First-principles data

BiMoO4F (#12), (20-1) surface, outermost layer O, subsurface Bi | DFT-r2SCAN | outer atoms move out from slab middle (O): -0.10 Å
La2SnS5 (Pbam), Al on Sn's site, in the growth that favours it most | r²SCAN with HSE06 band edges (remark: further charges may be stable) | formation energy with Fermi level at valence band top (charge +1): 1.25 eV | formation energy with Fermi level at valence band top (charge -1): 1.24 eV
FeRh4Ge2 (#166), (10-11) surface, outermost layer Rh, subsurface Ge, Rh and Fe | DFT-r2SCAN | moment within spheres of topmost atoms (Rh): 0.55 μB | moment within spheres of topmost atoms (Fe): 3.33 μB
Ca2PdAuAs2 (#187), (10-12) surface, outermost layer AuAs, subsurface Ca | DFT-r2SCAN | work function: 4.05 eV
Ga2TeSe2 (#109), (110) surface, outermost layer half a plane of Se, subsurface Ga | r²SCAN+rVV10 | tensile surface stress averaged over directions: 0.0 N/m
ordered LiTa0.25Nb0.75O3 (#146), tungsten-for-niobium substitution, position 3a, x/a = 0, y/b = 0, z/c = 0.11 | r²SCAN with HSE06 band edges (remark: further charges may be stable) | unpaired electrons (charge +1): 0.00 | unpaired electrons (charge 0): 1 | unpaired electrons (charge -1): 2
BaLa2PtO5 (P4/mbm), Pt vacancy | r²SCAN with HSE06 band edges (remark: further charges may be stable) | transition level above valence band (+2/-1): 0.14 eV | transition level below conduction band (+2/-1): 3.53 eV | transition level above valence band (-1/-2): 0.56 eV | transition level below conduction band (-1/-2): 3.11 eV
WO2Cl2 (tungsten dichloride dioxide) (#26), selenium-for-chlorine substitution | r²SCAN+rVV10 with HSE06 band edges (remark: further charges may be stable) | transition level above valence band (0/-1): 2.28 eV | transition level below conduction band (0/-1): 0.92 eV